1. Hf2ZrS4Se2 (#8): HSE06+D3(BJ) (remark: without LO-TO splitting) highest zone-center phonon frequency 328 cm-1